Calculated properties

Calculations on the band of the bend of SnH bonded to three Si (2 modes per cell) at the reacting site before the step Cl* + H* → HCl(g) (at neighbouring atoms of two dimers in one row (Si-Cl and Sn-H)) on otherwise uncovered (001) face of silicon in its 2×1 reconstruction (2.4 nm² cell) with PBEsol yield a harmonic freq. (intensity-weighted avg.) of 438 1/cm.

Calculations on the band of the O-H stretch of hydrogen-bonded OH bonded to Si (the lower in wavenumber of 2 such; one mode per cell) at the reacting site after the step O-H* + Hf(MeCp)2Me(OMe) → O-Hf(MeCp)2(OMe)* + CH4 on α-cristobalite SiO2(101) with 4.9 single silanols per nm² (1.6 nm² cell) with r2SCAN+rVV10 (remark: such values missed their lab check in r2SCAN+rVV10; the product may have lower forms) yield a harmonic frequency of 3461 1/cm and a harmonic freq. (deuterated, H → D) of 2526 1/cm.

With rev-vdW-DF2, we obtain for the band of the bend of CH bonded to two C and Hf (the 5th highest in wavenumber of 5 such; 5 modes per cell) at the reacting site after the step N-H* + Hf(MeCp)2Me(OMe) → N-Hf(MeCp)2(OMe)* + CH4 on (0001) face of beta-Si3N4 carrying 6.0 NH2 sites and 6.0 NH sites per nm² (1.5 nm² cell) (remark: such values missed their lab check in r2SCAN+rVV10; the product may have lower forms) a harmonic freq. (intensity-weighted avg.) of 789 1/cm.

Calculations on Ba on Hf's site next to Si on Hf's site in monoclinic HfO2 (space group P21/c) (charge -2, C1 symmetry, local vibrational mode: the highest of 2, mainly a stretch of O-Si) with HSE06 at r2SCAN's lattice (remark: its lab check passed, but had no case like this) yield a harmonic vibrational frequency of 896 1/cm.